DFT results

r2SCAN run on NpSbTe (P4/nmm, #129), neutral Np monovacancy (V_Np), vs. pure elements, 24 atoms/cell (remark: doubtful: it includes the strain energy of another functional's geometry) finished: ΔE_f = 4.0 eV
SevenNet-0 (machine-learned potential) run on Mg7YZn5 (Cm), neutral Zn-on-Mg antisite (next to 7 Mg, 1 Y and 6 Zn), 26-atom cell, from the pure elements finished: ΔE_f = 0.0 eV
PET-OMat-S (machine-learned potential) run on ordered Hf0.5Zr0.5O2 (I41/amd, #141), neutral Zr antisite on the Hf site (Zr_Hf), vs. pure elements, 24 atoms/cell finished: ΔE_f = 0.3 eV
SOGGA run on Na2TiF6 (sodium hexafluorotitanate) (P-31m, #162), neutral Na self-interstitial (Na_i), vs. pure elements, 27 atoms/cell (remark: doubtful: it includes the strain energy of another functional's geometry) finished: ΔE_f = -0.7 eV